Calculated properties

Q: What does HSE06-D3(BJ)//r2SCAN+rVV10 give for a neutral N atom on C's site in H-covered diamond(001)-2×1 (1.01 nm² cell) (remark: r2SCAN+rVV10 missed its lab check; a carrier lies partly on the slab's underside; includes a rearrangement of the surface)?
A: The energy of the atom in the second layer relative to the ninth layer is -0.48 eV, the energy of the atom in the third layer between the dimer rows relative to the ninth layer is -0.10 eV, the segregation energy from layer 9 to layer 3 (beneath a dimer row), negative if favorable is -0.81 eV and the ΔE_seg (L9 → L4, trough site between dimer rows), <0 favourable is -0.22 eV.

Q: What does harmonic transition-state theory on optB88-vdW//rev-vdW-DF2 give for the reaction CH3C(O)O* → CH3CO* + O* on Cu(111) (remark: the same calculation in rev-vdW-DF2 missed its lab check on barriers)?
A: The log10 of the rate constant of the forward reaction in s⁻¹ at 200 °C is -6.7, the log10 of the rate constant of the forward reaction in s⁻¹ at 300 °C is -3.4, the log10 of the rate constant of the forward reaction in s⁻¹ at 400 °C is -1.1 and the log10 of the reverse rate coefficient in s⁻¹ per surface site at 300 °C, for unit coverages of the reacting species is 10.2.

Task: estimate the r2SCAN with HSE06 band edges result for the point defect H_P in zincblende AlP in F-43m, cubic.
Answer: E(+2/0) - E_VBM 1.23 eV and E_CBM - E(+2/0) 1.05 eV

Q: What does a collision-limit estimate on CCSD(T)//PBE0-D3(BJ) give for the gas-phase reaction ReBr6 → ReBr5 + Br (remark: not checked against measurements; spin-orbit coupling is treated only roughly; the program warned about an electronic state; at the collision or kT/h limit)?
A: The maximum possible log10 k∞ at 400 °C, k∞ in s⁻¹ is 13.1.

Task: estimate the PBEsol result for wz-AlN with a cation-site In concentration of 33.3% ((0001) film at -1% biaxial strain, one quasi-random Al32In16N48 cell, uniform polarization reversal through the layered hexagonal structure) (remark: the same calculation in r2SCAN+rVV10 missed its lab check; real films switch at far lower fields).
Answer: intrinsic coercive field from max. dE/dP along the path, forward switching 44.8 MV/cm and theoretical intrinsic coercivity from the steepest slope of the polarization-reversal path, backward 45.0 MV/cm

Q: What does r2SCAN+rVV10//rev-vdW-DF2 give for the reaction MoH2Cp2* + O* → MoH2(cyclo[CCHCHCHCH])(Cp)* + OH* on Mo(110) precovered with 6.8 O per nm² (1.75 nm² cell) (remark: the same calculation in rev-vdW-DF2 missed its lab check on clean surfaces' barriers)?
A: The ETS(covered) − ETS(clean), both relative to the gas phase is 1.00 eV.

Q: What does PBEsol give for the band of the twist of NH2 bonded to Mo and Si (mixed with the wag of NH2 bonded to Mo and Si; one mode per cell) at the reacting site after the step Mo(CO)6 → Mo(CO)5* + CO on β-Si3N4(0001) surface terminated with 6.0 NH2 and 6.0 NH per nm² (1.5 nm² cell) (remark: not checked against measurements; the product may have lower forms)?
A: The out-of-plane IR intensity per cell is 28 km/mol.

Task: estimate the transition-state theory on r2SCAN+rVV10 (no better than guessing on published processes) result for the initial uptake of (2,4-dimethylpentadienyl)(ethylcyclopentadienyl)ruthenium after the inhibitor aniline (100 Pa; a layer with a one-molecule gap in each cell wherever it stays) on clean Ru(0001) surface versus an a-SiO2 surface with 4.1 OH groups per nm² (precursor at 10 Pa) (remark: this method missed its lab check on sticking probabilities; first steps on ideal surfaces, not a film's selectivity; one patch of a glass that a learned potential made; the slab has a lower form; this approach missed its lab check on selectivity; uptake on Ru(0001) may be too high; uptake on SiO2 is rough).
Answer: log10 of the uptake rate ratio of Ru(0001) to SiO2 at 250 °C 7.1 and log10 of the uptake rate ratio of Ru(0001) to SiO2 at 350 °C 5.8

Task: estimate the rev-vdW-DF2 with HSE06 band edges result for the point defect Ru_Zr in t-ZrO2 (with the pure elements as reservoirs) (remark: not checked against measurements).
Answer: defect formation energy E^f for a mid-gap Fermi level 9.26 eV and favoured charge state with the Fermi energy at the middle of the band gap 0.00 e

Task: estimate the PBEsol + Boltzmann transport with a constant mean free path result for Ni2GeP in Pbcm, orthorhombic (r2SCAN structure, axes c < b < a) (remark: the same calculation in r2SCAN missed its lab check).
Answer: ordinary Hall effect (OHE) coefficient in a weak a-axis magnetic field at 295 K (negative for electrons) 1.46 ×10⁻¹⁰ m³/C, ordinary low-field Hall coefficient RH for B ∥ b at 295 K (negative for electrons) 0.275 ×10⁻¹⁰ m³/C, RH (ordinary, B → 0, B ∥ c, T = 295 K, negative if electron-like) -1.24 ×10⁻¹⁰ m³/C and orientation-averaged normal Hall coefficient at 295 K (low field, negative for n-type conduction) 0.164 ×10⁻¹⁰ m³/C

Q: What does rev-vdW-DF2 with HSE06 band edges give for the point defect Ta_Hf in baddeleyite-type HfO2 (with the pure elements as reservoirs) (remark: not checked against measurements)?
A: The defect formation energy E^f for a mid-gap Fermi level is 1.64 eV and the favoured charge state with the Fermi energy at the middle of the band gap is 1 e.

Q: What does r2SCAN+rVV10 give for the reaction ZrCl2* + 2 F* → Zr vacancy + ZrF2Cl2(g) at a top Zr atom (originally bonded to already come out onto the surface, 6.4 Å from its site, and has 6 F) on ZrO2(-111) (monoclinic, fluorinated surface, 18.0 F/nm²) (in a rebuilt form of the surface, 1.33 nm² cell) (remark: not checked against measurements; the surface has many rebuilt forms, and lower ones may exist; the surface is metastable, as it has a lower form)?
A: The etch product desorption energy is 2.45 eV.

Q: What does PBEsol give for Nb_5/ML-MoS2 (ML = monolayer) (unreacted with the surface) (remark: the same calculation in r2SCAN+rVV10 missed its lab check; rests on an intact structure that is metastable against reacting with the surface)?
A: The energy of the heaped or upright form less the flat-lying form is -1.06 eV.

Task: estimate the rev-vdW-DF2 result for SiBrI3_ads → SiBrI2_ads + I_ads on silicon-terminated Mo3Si(110) (remark: the barrier may be too low, as DFT didn't follow the whole path; it probably has a faster way to split).
Answer: Si-I bond length in the transition state (breaking bond) 3.37 Å, imaginary frequency of the transition state (magnitude, rigid slab) 30 cm⁻¹, net Bader charge on the adsorbate in the activated complex -0.62 e and zero-point vibrational energy correction to the forward reaction barrier -0.01 eV

Task: estimate the rev-vdW-DF2//r2SCAN+rVV10 result for the reaction O-H* + AlMe2(OiPr) → O-AlMe(OiPr)* + CH4 (AlMe2(OiPr) = isopropoxodimethylaluminium) on Cu2O(100) with 5.6 bridging OH per 100 Å² (model for the native oxide on copper) (1.43 nm² cell) (remark: not checked against measurements).
Answer: final-state energy with products adsorbed, relative to reactants at infinite separation -2.21 eV, overall reaction energy, separated reactants to separated products -2.01 eV, overall reaction energy, separated reactants to separated products (annealed surface) -2.29 eV and energy cost of desorbing the volatile by-product 0.20 eV

Task: estimate the r2SCAN+rVV10 result for the reaction O-H* + MgCp2 → O-Mg(C5H5)* + CpH (first ligand exchange) on hydroxylated β-Ga2O3(010), with 5.8 terminal OH and 5.8 bridging OH per nm² (1.37 nm² cell).
Answer: difference in zero-point energy between the transition state and the adsorbed state -0.12 eV, zero-point energy correction to the transition-state energy relative to the separated reactants -0.15 eV, zero-point energy correction to the adsorption energy before reaction -0.03 eV and zero-point vibrational contribution to the energy of reaction, from isolated reactants to isolated products -0.05 eV